Computed values

InAs, Sb_As, neutral by DFT-HSE06 => on-site force constant of Sb (in any direction) 9.7 eV/Å²
zincblende GeSi, Sb_Ge, ordered model, charge +1 by DFT-HSE06 => on-site force constant of Sb (in any direction) 12.9 eV/Å²
zincblende BP (F-43m, No. 216), Sb_B, charge +1, 1 unpaired electron by DFT-r2SCAN => on-site force constant of Sb (softest direction) 21.8 eV/Å², on-site force constant of Sb (intermediate direction) 22.0 eV/Å², on-site force constant of Sb (stiffest direction) 22.0 eV/Å²
zinc-blende InP (F-43m), Sb on In's site, charge +1, 1 unpaired electron by DFT-PBEsol (remark: from a small supercell, whose images affect the defect strongly) => on-site force constant of Sb (softest direction) 8.9 eV/Å², on-site force constant of Sb (intermediate direction) 9.0 eV/Å², on-site force constant of Sb (stiffest direction) 9.0 eV/Å²